GaAs (-4.5% (001) biaxial strain, out-of-plane dimension fixed) was studied in DFT-PBEsol, where its elastic strain energy equals 52.84 meV per atom and its average in-plane stress (tensile positive) equals -8.856 GPa. Within GFN1-xTB (tight binding), AlGaP2 (P-4m2) (+2.4% equibiaxial strain in (110)) is found to have an elastic strain energy of 7.703 meV per atom and an average in-plane stress (tensile positive) of 2.295 GPa. rhombohedral GeTe (+3% (11-20) biaxial strain, out-of-plane dimension fixed) was studied in DFT-PBEsol, where its elastic strain energy equals 14.31 meV per atom and its average in-plane stress (tensile positive) equals 2.671 GPa. B1 LiCl (-3% equibiaxial strain in (110)) was studied in DFT-r2SCAN, where its elastic strain energy equals 8.546 meV per atom and its average in-plane stress (tensile positive) equals -2.623 GPa. Within PET-MAD-S 1.6 (machine-learned potential), gamma-AlTi (P4/mmm) (+1.5% equibiaxial strain in (001)) is found to have an elastic strain energy of 3.421 meV per atom and an average in-plane stress (tensile positive) of 2.248 GPa. AlN (+2.4% equibiaxial strain in (0001)) was studied in DFT-PBEsol, where its elastic strain energy equals 15.30 meV per atom and its average in-plane stress (tensile positive) equals 9.721 GPa. Within MACE-MPA-0 (machine-learned potential), GaInN2 (P3m1) (+2.4% equibiaxial strain in (0001)) is found to have an elastic strain energy of 11.29 meV per atom and an average in-plane stress (tensile positive) of 5.316 GPa. Within PET-MAD-S 1.6 (machine-learned potential), B3 BeTe (+1.6% (001) biaxial strain, out-of-plane dimension fixed) is found to have an elastic strain energy of 4.654 meV per atom and an average in-plane stress (tensile positive) of 1.954 GPa. Within SevenNet-l3i5 (machine-learned potential), fcc Li (+2.4% equibiaxial strain in (110)) is found to have an elastic strain energy of 1.552 meV per atom and an average in-plane stress (tensile positive) of 0.518 GPa. Within RPBE, zinc-blende AlP (+2% (001) biaxial strain, out-of-plane dimension fixed) is found to have an elastic strain energy of 8.990 meV per atom and an average in-plane stress (tensile positive) of 3.305 GPa. Li2O (Fm-3m) (-2% equibiaxial strain in (001)) was studied in DFT (LDA), where its elastic strain energy equals 5.167 meV per atom and its average in-plane stress (tensile positive) equals -5.194 GPa. Within PET-OMat-S+D3(BJ) (machine-learned potential), 2H-SiC (-2.25% equibiaxial strain in (10-10)) is found to have an elastic strain energy of 18.50 meV per atom and an average in-plane stress (tensile positive) of -13.22 GPa. RuO2 (P42/mnm) (-0.5% uniaxial strain along [001]) was studied in GFN1-xTB (tight binding), where its elastic strain energy equals 0.267 meV per atom and its uniaxial stress σ (positive in tension) equals -1.324 GPa. Within PBEsol+D3, CaLi2GeO4 (I-42m) (+4.5% (001) biaxial strain, out-of-plane dimension fixed) is found to have an elastic strain energy of 31.64 meV per atom and an average in-plane stress (tensile positive) of 9.183 GPa. rock-salt NbC (ε_[001] = +0.75%, uniaxial) was studied in MEAM (force field), where its elastic strain energy equals 0.828 meV per atom and its uniaxial stress σ (positive in tension) equals 2.958 GPa. Within GFN1-xTB (tight binding), AlAs (ε_[111] = +1%, uniaxial) is found to have an elastic strain energy of 0.631 meV per atom and a uniaxial stress σ (positive in tension) of 0.946 GPa. Within DFT-PBE, GaScN2 (P3m1) (-1.5% equibiaxial strain in (0001)) is found to have an elastic strain energy of 4.727 meV per atom and an average in-plane stress (tensile positive) of -3.811 GPa. Within DFT-PBEsol, T2-Al2MgC2 (ε_[11-20] = -1%, uniaxial) is found to have an elastic strain energy of 0.924 meV per atom and a uniaxial stress σ (positive in tension) of -2.593 GPa. Al (+1.6% (111) biaxial strain, out-of-plane dimension fixed) was studied in SevenNet-l3i5 (machine-learned potential), where its elastic strain energy equals 3.841 meV per atom and its average in-plane stress (tensile positive) equals 2.172 GPa. cubic CeO2 (-1% equibiaxial strain in (001)) was studied in LAK, where its elastic strain energy equals 4.035 meV per atom and its average in-plane stress (tensile positive) equals -4.016 GPa. ZnSiN2 (R3m) (-3% equibiaxial strain in (0001)) was studied in SevenNet-l3i5+D3(BJ) (machine-learned potential), where its elastic strain energy equals 24.63 meV per atom and its average in-plane stress (tensile positive) equals -12.86 GPa. Within GFN1-xTB (tight binding), C (Fd-3m) (+2% biaxial strain in the (001) plane) is found to have an elastic strain energy of 16.08 meV per atom and an average in-plane stress (tensile positive) of 22.50 GPa. cubic Li3Sb (ε_[110] = +0.8%, uniaxial) was studied in PET-OMat-S+D3(BJ) (machine-learned potential), where its elastic strain energy equals 0.240 meV per atom and its uniaxial stress σ (positive in tension) equals 0.564 GPa. Within MACE-MPA-0 (machine-learned potential), AlSb (ε_[110] = +3%, uniaxial) is found to have an elastic strain energy of 5.432 meV per atom and a uniaxial stress σ (positive in tension) of 1.913 GPa.